First-principles data

With PBEsol, we obtain for the (100) surface of TaNi7As2 (I4/mmm) (7.3 Å film) a mean density of states in a window of roughly ±0.2 eV centred on EF of 0.643 states/eV per atom.
Calculations on a two-dimensional crystal of monoclinic TaSn2S2Se4 (C2/m) (1 layer) with SG4 yield a mean density of states in a window of roughly ±0.2 eV centred on EF of 0.185 states/eV per atom.
With HSE12s, we obtain for monoclinic Ta2W2C3Si (010) (C2/m) (4.6 Å film) a mean density of states in a window of roughly ±0.2 eV centred on EF of 0.306 states/eV per atom.
Calculations on monoclinic Ca4IrCu (001) (C2/c) (5.3 Å film) with r²SCAN (remark: doubtful) yield a mean density of states in a window of roughly ±0.2 eV centred on EF of 0.610 states/eV per atom.